Simulation summary

ScHgAgI6 (P312)
functional: r2SCAN+rVV10
ρ_calc: 5.79 g cm⁻³
decomposition energy (negative if stable): 30 meV atom⁻¹
cohesive energy per atom: 2.65 eV atom⁻¹

Zr2Li6O7 (C2/c)
functional: DFT (r2SCAN)
net spin moment: 0.00 Bohr magnetons per atom

Pb2GaF7 (Fm-3m)
functional: DFT (r2SCAN)
formation energy: -2.16 eV atom⁻¹

HoCuAl2 (R-3m)
functional: DFT (r2SCAN)
r2SCAN resistivity of a square wire of width 8 nm at 300 K: 46.2 μΩ·cm

Pd2BaSb2 (I4/mmm)
functional: r2SCAN+rVV10
cell volume per atom: 24.6 A^3/atom

PtNa2H6 (Fm-3m), temperature: 300, doping: 20
functional: scattering in proportion to the density of states in r2SCAN with spin-orbit coupling
n-type Seebeck coefficient S (n = 10²⁰ cm⁻³, T = 300 K, scattering rate ∝ DOS): -81 uV/K
Seebeck coefficient at 300 K and a hole concentration of 10²⁰ cm⁻³ (scattering rate proportional to the DOS): 211 uV/K

Zr3Ac2O9 (P-1)
functional: hybrid DFT (HSE06)
theoretical smallest direct gap: 5.34 eV
theoretical band-gap energy (incl. SOC): 5.32 eV

Ba2NCl (R-3m)
functional: r2SCAN+rVV10 with independent particles and HSE06's gap, where absorption reaches 1 per μm
remark: 0.43 eV above the gap
threshold energy hν for an absorption coefficient of 1 per micron: 2.32 eV

Cu2MgThSe4 (Pm)
functional: DFT (r2SCAN)
cell volume per atom: 23.2 A^3/atom

Zr2CBr2 MXene
functional: DFT (r2SCAN)
lowest plasma energy ħω_p over all polarisations: 0.36 eV
solar-weighted absorptance of a planar surface: 55 %
−ε′/ε″ (633 nm): 0.00
reflectance at 633 nm: 39 %
luminous transmittance in daylight (10 nm film): 74 %

OsIrP (F-43m)
functional: DFT (r2SCAN)
spectral width of the hyperbolic region: 0.00 eV
chroma in the L*a*b* color space: 30
L* value: 82
CIELAB a*: 14
CIE 1976 colour parameter b*: 27
lowest plasma energy ħω_p over all polarisations: 8.62 eV

Ir6Mg (R-3)
functional: DFT (r2SCAN)
net spin moment: 0.00 Bohr magnetons per atom